Computed values

compound, space group, method, remark, bulk modulus [GPa]
AlIn2P2As, Cm, PBEsol, -, 68
ordered K0.25Na0.25Li0.5BeSb, C2/m, PET-OMAD-S (machine-learned potential), -, 37
Mo3HfS6Te2, P3m1, rVV10, -, 50
AuKRbSb, Ama2, PBEsol, -, 18
Cu2NiSn, P4/mmm, PBEsol, -, 153
Li8Cr, I4/mmm, PBEsol, -, 17
CuAg3, I4/mmm, PET-MAD-S 1.6 (machine-learned potential), -, 98
AuPtCoMn, Pmmm, PET-OMat-S (machine-learned potential), not the ground state, 148
CoPd7, Fm-3m, EAM (force field), -, 202
In3AlAs4, I-42m, PET-OMAD-S (machine-learned potential), -, 56
AuK5O2Te, P4/mmm, PBEsol, -, 25
Ir2RhNb, P4/mmm, PET-OMAD-S (machine-learned potential), -, 276
Sr2BN2I, R-3m, PET-OMat-S (machine-learned potential), -, 42
Cd2MgCl6, C2/m, PET-OMat-S+D3(BJ) (machine-learned potential), -, 22
Rb2LiBi, Cmcm, PBEsol, -, 13
GaV5, Cmmm, PBEsol, -, 185